Simulation summary

PBEsol predicts that CaCrO4 (Imma, orthorhombic) has an E_form of -2.40 eV/atom. As measured, CaCrO4 (tetragonal, I41/amd) has a formation enthalpy of -1379 kJ/mol, or -2.382 eV/atom.
LDA gives Sr4CrMoO8 (Cmmm, orthorhombic) (remark: doubtful: it includes the strain energy of another functional's geometry) an E_form of -3.06 eV/atom.
SevenNet-l3i5 (machine-learned potential) gives Hf3Co2PtGe3 (Amm2, orthorhombic) an E_form of -0.74 eV/atom.
PET-OMat-S (machine-learned potential) predicts that tiemannite (HgSe) has an E_form of -0.19 eV/atom. In experiments on it, the formation enthalpy is -58.6 kJ/mol (sphalerite).